Computed values

According to r2SCAN+rVV10, the band of the antisymmetric Si-H stretch of SiH2 bonded to Cl and Sn (one mode per cell) at the reacting site after the step SiH2Cl2(g) → SiH2Cl* + Cl* (at the two atoms of one dimer (bare Si and bare Sn)) on Si (001) (2×1 phase, H-capped elsewhere) (2.4 nm² surface cell) (remark: the product may have lower forms) has a mean length of the bonds involved in the stretch of 1.482 angstrom and a Cartesian interatomic force constant along the bond of 17.0 eV/Å². At the r2SCAN-D4/SMD//B3LYP-D4 level, Si–O bond cleavage in Si(OSiH3)3-OH (a cluster model of SiO2) by HF2⁻ in aqueous solution (explicit solvation by 3 further H2O, 1 mol dm⁻³ etchant, by an associative mechanism) (remark: this method missed its lab check; the change with temperature is unreliable) shows a decadic logarithm of the Eyring–Polanyi rate per bond in s⁻¹ at 80 °C with etchant at 1 mol dm⁻³ of 4.7. According to r2SCAN+rVV10, rutile-type TiO2 with 2 substitutional Zn on the Ti sublattice and 2 vacancies on the O sublattice per 8-formula-unit cell (most favorable arrangement found, P1 symmetry, no external stress) (remark: not checked against measurements; the rutile cell is probably only metastable) has an average distance from Zn to its bonded neighbors of 1.993 angstrom, a shortest bond distance involving zinc of 1.876 angstrom, an effective number of neighbours coordinating zinc of 4.3, a largest Zn displacement magnitude u_max from ideal positions of 0.53 angstrom, an average distance from Ti to its bonded neighbors of 1.907 angstrom and a shortest bond distance involving titanium of 1.734 angstrom. According to LAK on r2SCAN geometries, an O atom (bonded to 2 In and 1 Ga; 2.62 Å from the defect) at an O vacancy holding one H (charge -1; as H on metal; the missing O was bonded to 1 In and 3 Ga; nearest metals Ga at 2.0 Å, Ga at 2.2 Å, Ga at 2.5 Å, In at 2.5 Å and In at 2.9 Å) in amorphous InGaZnO4 (remark: such values missed their lab check; a learned potential made the glass; metals trap two of the electrons, and in HSE06 such forms are almost never as stable as charge +1) has a ¹⁷O quadrupole coupling C_Q (eQV_zz/h) of 5.74 MHz.